DFT results

| Compound | Space group | Theory | Result |
|---|---|---|---|
| C14H16 | No. 2 | r²SCAN+rVV10 | elastic tensor component C45 -0.5 GPa; elastic tensor component C46 1.7 GPa; elastic tensor component C56 1.2 GPa |
| Zn2SiO5 | No. 44 | r²SCAN | elastic tensor component C44 18.3 GPa; elastic tensor component C55 35.5 GPa; elastic tensor component C66 34.0 GPa |
| Mg2ScMoO6 | No. 1 | r²SCAN+U | elastic tensor component C11 300 GPa; elastic tensor component C12 131 GPa; elastic tensor component C13 103 GPa; elastic tensor component C22 283 GPa; elastic tensor component C23 107 GPa; elastic tensor component C33 267 GPa |
| Co2AlSi2 | No. 164 | r²SCAN | elastic tensor component C11 345 GPa; elastic tensor component C12 99.0 GPa; elastic tensor component C13 113 GPa; elastic tensor component C33 445 GPa; elastic tensor component C44 91.2 GPa; elastic tensor component C14 -2.5 GPa |
| RbAu4In6 | No. 187 | r²SCAN | elastic tensor component C11 95.0 GPa; elastic tensor component C12 51.2 GPa; elastic tensor component C13 49.0 GPa; elastic tensor component C33 85.1 GPa; elastic tensor component C44 26.8 GPa |
| TeSe | No. 19 | r²SCAN+rVV10 | elastic tensor component C11 23.4 GPa; elastic tensor component C12 2.9 GPa; elastic tensor component C13 6.8 GPa; elastic tensor component C22 13.3 GPa; elastic tensor component C23 9.7 GPa; elastic tensor component C33 21.4 GPa |
| CoNi6Rh2 | No. 12 | r²SCAN | elastic tensor component C44 154 GPa; elastic tensor component C55 89.2 GPa; elastic tensor component C66 141 GPa; elastic tensor component C15 29.6 GPa; elastic tensor component C25 13.4 GPa; elastic tensor component C35 -42.8 GPa |
| Fe2Ge3O8 | No. 12 | r²SCAN+U | elastic tensor component C11 253 GPa; elastic tensor component C12 81.0 GPa; elastic tensor component C13 115 GPa; elastic tensor component C22 339 GPa; elastic tensor component C23 121 GPa; elastic tensor component C33 310 GPa |
| TlH2PO4 | No. 14 | r²SCAN | elastic tensor component C46 0.5 GPa |
| SrCa3Si2 | No. 26 | r²SCAN | elastic tensor component C44 22.6 GPa; elastic tensor component C55 32.4 GPa; elastic tensor component C66 23.5 GPa |
| C18H13NO | No. 15 | r²SCAN+rVV10 | elastic tensor component C46 -2.7 GPa |
| CaAgP | Pnma | r²SCAN | elastic tensor component C44 50.1 GPa; elastic tensor component C55 39.4 GPa; elastic tensor component C66 43.7 GPa |
| LuIn3 | No. 221 | r²SCAN | elastic tensor component C11 92.8 GPa; elastic tensor component C12 47.2 GPa; elastic tensor component C44 26.0 GPa |
| AgMnTiS4 | No. 74 | r²SCAN | elastic tensor component C44 30.7 GPa; elastic tensor component C55 29.1 GPa; elastic tensor component C66 8.9 GPa |
| La6Au2CO | No. 14 | r²SCAN | elastic tensor component C44 30.4 GPa; elastic tensor component C55 19.9 GPa; elastic tensor component C66 25.9 GPa; elastic tensor component C15 -1.1 GPa; elastic tensor component C25 2.4 GPa; elastic tensor component C35 -0.7 GPa |
| VRh4Zn3 | No. 47 | r²SCAN | elastic tensor component C11 254 GPa; elastic tensor component C12 171 GPa; elastic tensor component C13 188 GPa; elastic tensor component C22 302 GPa; elastic tensor component C23 126 GPa; elastic tensor component C33 300 GPa |